DFT results

[r2SCAN+U] sarcopside-type Fe3(PO4)2: VBM offset between the two spin channels = 0.03 eV, CBM offset between the two spin channels = 0.03 eV
[r2SCAN+U] LiGaUBr6 (P-31c): VBM offset between the two spin channels = 0.03 eV, CBM offset between the two spin channels = 1.09 eV
[r2SCAN+rVV10] C7H7Cl2CuNO (P-1): VBM offset between the two spin channels = 0.02 eV, CBM offset between the two spin channels = 0.36 eV
[r2SCAN+U] NaTlNiF6 (P-31c): VBM offset between the two spin channels = 0.15 eV, CBM offset between the two spin channels = 0.05 eV